| Crystal | Symmetry | Method | Splitting of the top two valence bands [eV] |
|---|---|---|---|
| Ca2GeSe3 | Immm | r2SCAN+rVV10 | 0.98 |
| KVO2F2 | P21/m | r2SCAN | 0.29 |
| C₁₀H₁₂F₆O₆ | P2₁/c | r2SCAN+rVV10 | 0.00 |
| O₁₁Sn₄Sr₄ | Pm | r2SCAN | 2.11 |
| MgO₅SiSn | C2/c | r2SCAN | 0.23 |
| SrPd4P6 | C2/c | r2SCAN | 0.12 |
| ordered BaSe₀.₅S₀.₅ | Pmmn | r2SCAN+rVV10 | 0.00 |
| AlBLi₂O₄ | P2₁/c | r2SCAN | 0.00 |
| Cl₅ORb₂Ta | I4mm | r2SCAN+rVV10 | 0.00 |
| BaB2S4 | R-3 | r2SCAN+rVV10 | 0.02 |
| CsP₂S₃ScSe₄ | C2 | r2SCAN+rVV10 | 0.07 |
| C₁₈H₁₀S₂ | P2₁/c | r2SCAN+rVV10 | 0.09 |